Simulation summary

Compound  System  Method  Remark  Quadrupole coupling C_Q of ²H [MHz]  Field-gradient asymmetry η
amorphous In-Zn oxide (In:Zn = 1:1)  H atom (neighbours Zn at 1.83 Å (which has 4 O), In at 1.95 Å (5 O), In at 2.00 Å (5 O); nearest O at 2.36 and 2.37 Å) at an O vacancy with one H 4.6 Å away (charge -1; as H on metal; the missing O was bonded to 3 In and 1 Zn; the metals nearest to the vacant site are In at 1.7 Å, In at 2.3 Å, In at 2.5 Å, In at 2.5 Å and Zn at 3.5 Å)  HSE06 on r²SCAN geometries  such values missed their lab check, which had only other elements; a learned potential made the glass; it may ionize in a larger cell; metals trap two of the electrons, and in HSE06 such forms are almost never as stable as charge +1  -0.041  0.69
amorphous In-Ga-O with In:Ga = 3:1  H atom (neighbours In at 1.78 Å (which has 5 O), In at 2.36 Å (5 O); nearest O at 2.54 and 2.67 Å) at an O vacancy with one H 3.6 Å away (charge -1; as H on metal; the missing O was bonded to 3 In and 1 Ga; the metals nearest to the vacant site are Ga at 1.3 Å, In at 1.7 Å, In at 2.6 Å, In at 2.6 Å and In at 3.7 Å)  LAK on r²SCAN geometries  such values missed their lab check, which had only other elements; a learned potential made the glass; metals trap two of the electrons, and in HSE06 such forms are almost never as stable as charge +1  0.058  0.09
amorphous In-Ga-Zn oxide (In:Ga:Zn = 2:1:2)  H atom (of a hydroxyl; nearest O at 0.980 and 2.50 Å; its O has Zn at 2.00 Å (which has 4 O), Zn at 2.05 Å (4 O), Zn at 2.06 Å (4 O)) at interstitial H (charge -1; as a hydroxyl; nearest metals Zn at 2.3 Å, Zn at 2.4 Å, In at 2.4 Å, Zn at 2.5 Å and Ga at 3.3 Å)  LAK on r²SCAN geometries  such values missed their lab check, which had only other elements; a learned potential made the glass; it may ionize in a larger cell; metals trap two of the electrons, and in HSE06 such forms are almost never as stable as charge +1  0.262  0.02
amorphous In-Zn-O with In:Zn = 1:2  H atom (neighbours Zn at 1.66 Å (which has 3 O), In at 2.37 Å (5 O); nearest O at 2.57 and 2.64 Å) at an O vacancy with one H 2.5 Å away (charge -1; as H on metal; the missing O was bonded to 1 In and 3 Zn; the metals nearest to the vacant site are In at 1.6 Å, Zn at 1.8 Å, Zn at 1.8 Å, Zn at 2.1 Å and In at 3.4 Å)  LAK on r²SCAN geometries  such values missed their lab check, which had only other elements; a learned potential made the glass; it may ionize in a larger cell; metals trap two of the electrons, and in HSE06 such forms are almost never as stable as charge +1  0.050  0.14